intermetallic Nb<sub>2</sub>Pd (I4/mcm), (001) plane strained biaxially by -1.6% by HSE06 -> calculated band gap E<sub>g</sub> 0.0 eV
Zr<sub>2</sub>PSeS (P2/m) by HSE03+SOC -> calculated band gap E<sub>g</sub> 0.0 eV
In<sub>5</sub>GaN<sub>5</sub>As (P3m1) by GGA-PBEsol -> calculated band gap E<sub>g</sub> 0.0 eV
GaBi<sub>3</sub>SeTe<sub>5</sub> (Pm) by rVV10 (remark: doubtful: the gap is so narrow that the bands may be crossed or inverted) -> calculated band gap E<sub>g</sub> 0.0 eV
ordered Hf<sub>1.5</sub>Ti<sub>2.5</sub>In (C2) by optB88-vdW -> calculated band gap E<sub>g</sub> 0.0 eV
InAlAsSb (Pmm2), -2.4% biaxial strain in the (100) plane by HSE06 -> calculated band gap E<sub>g</sub> 1.0 eV
Cd4SeTe3 (I-42m) by HISS+SOC -> calculated band gap E<sub>g</sub> 1.5 eV
CsKH2Br4 (I422), on the lattice of CsKH2Cl4 by r²SCAN -> calculated band gap E<sub>g</sub> 5.3 eV
TlCu<sub>4</sub>S<sub>3</sub> (thallium copper sulfide) (P4/mmm) by LDA -> calculated band gap E<sub>g</sub> 0.0 eV
intermetallic LaCu<sub>2</sub>Ga<sub>3</sub> (P6/mmm) by AM05 -> calculated band gap E<sub>g</sub> 0.0 eV
intermetallic Rh<sub>4</sub>Ni (I4/m), P = 10 GPa by HSE03 -> calculated band gap E<sub>g</sub> 0.0 eV
intermetallic Sr<sub>2</sub>NiCu (R3m), constrained to the Sr<sub>2</sub>AuCu lattice by HSE06 -> calculated band gap E<sub>g</sub> 0.0 eV